ZnInGaO4 (indium gallium zinc oxide) (R3m, no. 160), interstitial boron atom, ordered model, charge +3, no free-carrier scattering, averaged over directions by PBEsol (partly with r2SCAN force constants) + T-matrix and Boltzmann transport (remark: the same calculation in r2SCAN missed its lab check on dopants that give free carriers; the defect's scattering is probably a little low; the real, disordered material conducts heat much less well) -> defect concentration nd that lowers κL by 10% at room temperature 8.1e+18 cm⁻³, defect concentration nd that lowers κL by 50% at room temperature 1.5e+20 cm⁻³
zincblende gallium phosphide (F-43m, no. 216), chromium incorporated on the gallium sublattice, charge -1, 4 unpaired electrons, no free-carrier scattering by PBEsol (partly with r2SCAN force constants) + T-matrix and Boltzmann transport (remark: the same calculation in r2SCAN missed its lab check on dopants that give free carriers; the defect's scattering is probably a little low; leaves out scattering by the defect's spin or reorientation; rough, as its electronic state depends on the k-points; sensitive to a small gap between the defect's levels) -> defect concentration nd that lowers κL by 10% at room temperature 7e+17 cm⁻³, defect concentration nd that lowers κL by 50% at room temperature 1.3e+19 cm⁻³
zincblende gallium arsenide, interstitial zinc atom, charge +1, 1 unpaired electron, no free-carrier scattering by PBEsol (partly with r2SCAN force constants) + T-matrix and Boltzmann transport (remark: the same calculation in r2SCAN missed its lab check on dopants that give free carriers; the defect's scattering is probably a little low; leaves out scattering by the defect's spin or reorientation; from a small supercell, whose images affect the defect strongly) -> defect concentration nd that lowers κL by 10% at room temperature 1e+19 cm⁻³, defect concentration nd that lowers κL by 50% at room temperature 1.9e+20 cm⁻³
zincblende gallium antimonide (F-43m, no. 216), copper incorporated on the gallium sublattice, charge -2, no free-carrier scattering by PBEsol (partly with r2SCAN force constants) + T-matrix and Boltzmann transport (remark: the same calculation in r2SCAN missed its lab check on dopants that give free carriers; the defect's scattering is probably a little low; the host's gap nearly or wholly closes in this functional) -> defect concentration nd that lowers κL by 10% at room temperature 4.4e+19 cm⁻³, defect concentration nd that lowers κL by 50% at room temperature 7e+20 cm⁻³
wurtzite gallium nitride (P6_3mc, no. 186), silicon incorporated on the nitrogen sublattice, neutral, 1 unpaired electron, averaged over directions by PBEsol (partly with r2SCAN force constants) + T-matrix and Boltzmann transport (remark: the same calculation in r2SCAN missed its lab check; leaves out scattering by the defect's spin or reorientation; the change in the bonds probably reaches beyond the atoms calculated; from a small supercell, whose images affect the defect strongly) -> defect concentration nd that lowers κL by 10% at room temperature 2.9e+18 cm⁻³, defect concentration nd that lowers κL by 50% at room temperature 4.1e+19 cm⁻³
rutile tin dioxide (P4_2/mnm, no. 136), phosphorus incorporated on the oxygen sublattice, charge +3, P relaxed off the site, like an interstitial beside a vacancy, no free-carrier scattering, averaged over directions by r2SCAN + T-matrix and Boltzmann transport (remark: this method missed its lab check on dopants that give free carriers; the defect's scattering is probably a little low) -> defect concentration nd that lowers κL by 10% at room temperature 5.2e+18 cm⁻³, defect concentration nd that lowers κL by 50% at room temperature 7e+19 cm⁻³
alpha-alumina, bismuth incorporated on the aluminum sublattice, charge +2, no free-carrier scattering, averaged over directions by HSE06 (partly with r2SCAN force constants) + T-matrix and Boltzmann transport (remark: the same calculation in r2SCAN missed its lab check on dopants that give free carriers; the defect's scattering is probably a little low; may not be converged in the phonon mesh) -> defect concentration nd that lowers κL by 10% at room temperature 1.2e+19 cm⁻³, defect concentration nd that lowers κL by 50% at room temperature 2.1e+20 cm⁻³
MgO (Fm-3m), Pd on Mg's site, charge +2, no free-carrier scattering by PBEsol (partly with r2SCAN force constants) + T-matrix and Boltzmann transport (remark: the same calculation in r2SCAN missed its lab check on dopants that give free carriers; the defect's scattering is probably a little low) -> defect concentration nd that lowers κL by 10% at room temperature 2.6e+19 cm⁻³, defect concentration nd that lowers κL by 50% at room temperature 3.6e+20 cm⁻³
beta-Si3N4 (P63/m), interstitial Fe, neutral, 2 unpaired electrons, averaged over directions by PBEsol (partly with r2SCAN force constants) + T-matrix and Boltzmann transport (remark: the same calculation in r2SCAN missed its lab check; leaves out scattering by the defect's spin or reorientation; may not be converged in the phonon mesh; this method makes the pure crystal's conductivity far too high; a defect's relative effect may be much too large; rough, as an atom is too loosely held to be harmonic) -> defect concentration nd that lowers κL by 10% at room temperature 9.5e+18 cm⁻³, defect concentration nd that lowers κL by 50% at room temperature 1.6e+20 cm⁻³
diamond-cubic Ge (Fd-3m), Cr on Ge's site, neutral, 2 unpaired electrons by r2SCAN + T-matrix and Boltzmann transport (remark: this method missed its lab check; leaves out scattering by the defect's spin or reorientation) -> defect concentration nd that lowers κL by 10% at room temperature 1.2e+19 cm⁻³, defect concentration nd that lowers κL by 50% at room temperature 2.2e+20 cm⁻³
wurtzite AlN (P63mc), C on N's site, charge +5, C relaxed off the site, like an interstitial beside a vacancy, no free-carrier scattering, averaged over directions by r2SCAN + T-matrix and Boltzmann transport (remark: this method missed its lab check on dopants that give free carriers; the defect's scattering is probably a little low) -> defect concentration nd that lowers κL by 10% at room temperature 2.1e+18 cm⁻³, defect concentration nd that lowers κL by 50% at room temperature 2.7e+19 cm⁻³
bixbyite In2O3 (Ia-3), As on O's site, charge +3, As relaxed off the site, like an interstitial beside a vacancy, no free-carrier scattering by r2SCAN + T-matrix and Boltzmann transport (remark: this method missed its lab check on dopants that give free carriers; the defect's scattering is probably a little low) -> defect concentration nd that lowers κL by 10% at room temperature 8.2e+18 cm⁻³, defect concentration nd that lowers κL by 50% at room temperature 1.5e+20 cm⁻³
4H-SiC (P63mc), interstitial Cl, 4H polytype, charge +1, no free-carrier scattering, averaged over directions by PBEsol (partly with r2SCAN force constants) + T-matrix and Boltzmann transport (remark: the same calculation in r2SCAN missed its lab check on dopants that give free carriers; the defect's scattering is probably a little low) -> defect concentration nd that lowers κL by 10% at room temperature 3.8e+18 cm⁻³, defect concentration nd that lowers κL by 50% at room temperature 7.9e+19 cm⁻³
beta-Ga2O3 (C2/m), Pb on Ga's site, octahedral Ga site, charge +1, no free-carrier scattering, averaged over directions by HSE06 (partly with r2SCAN force constants) + T-matrix and Boltzmann transport (remark: the same calculation in r2SCAN missed its lab check on dopants that give free carriers; the defect's scattering is probably a little low) -> defect concentration nd that lowers κL by 10% at room temperature 3e+19 cm⁻³, defect concentration nd that lowers κL by 50% at room temperature 6.7e+20 cm⁻³
C (carbon) (Fd-3m, no. 227), substitutional strontium, charge +1, 3 unpaired electrons, no free-carrier scattering by PBEsol (partly with r2SCAN force constants) + T-matrix and Boltzmann transport (remark: the same calculation in r2SCAN missed its lab check on dopants that give free carriers; leaves out scattering by the defect's spin or reorientation; from a small supercell, whose images affect the defect strongly) -> defect concentration nd that lowers κL by 10% at room temperature 1.1e+18 cm⁻³, defect concentration nd that lowers κL by 50% at room temperature 1.5e+19 cm⁻³
zincblende zinc selenide, interstitial hydrogen atom, charge +1, no free-carrier scattering by r2SCAN + T-matrix and Boltzmann transport (remark: this method missed its lab check on dopants that give free carriers; the defect's scattering is probably a little low; rough, as an atom is too loosely held to be harmonic) -> defect concentration nd that lowers κL by 10% at room temperature 1.1e+19 cm⁻³, defect concentration nd that lowers κL by 50% at room temperature 1.7e+20 cm⁻³